Compound & Symmetry & Functional & Result \\
\hline
K6CuSi2O8 & P-1 & r2SCAN+U & Néel point 2.4 K; MFA critical temperature T$_c$ 5.2 K; Θ$_{CW}$ -5.2 K; bandwidth of the spin-wave dispersion 2.7 meV; maximum magnon velocity v$_{max}$ 2.6 km s⁻¹; smallest spin wave velocity 0.14 km s⁻¹ \\
Ba5Ir2O10 & C2221 & r2SCAN meta-GGA & effective mass of electrons 13.00 m₀ \\
orthorhombic Ti$_5$Au & No. 65 & r2SCAN meta-GGA & ΔE$_f$ -0.2 eV atom⁻¹ \\
monoclinic Cu$_5$O(PO$_4$)$_3$ & No. 11 & r2SCAN meta-GGA & computed band-gap energy 0.0 eV \\
CsTlAg2I4 & I222 & r2SCAN+rVV10 & ΔE$_f$ -0.7 eV atom⁻¹ \\
monoclinic La$_4$Ga$_2$Sn$_5$ & No. 10 & r2SCAN meta-GGA & La 5d orbital occupancy per atom 2.2; mean energy of the filled lanthanum 5d states measured from the Fermi level -1.89 eV; La 4f orbital occupancy per atom 0.1; mean energy of the filled lanthanum 4f states measured from the Fermi level -1.44 eV; Ga 4s orbital occupancy per atom 1.1; mean energy of the filled gallium 4s states measured from the Fermi level -6.72 eV \\
Ba3Pd7Ge4 & C2/m & r2SCAN meta-GGA & ΔE$_f$ -0.6 eV atom⁻¹ \\
tetragonal NaZn$_2$GaO$_4$ & No. 121 & r2SCAN meta-GGA & ΔE$_f$ -1.8 eV atom⁻¹ \\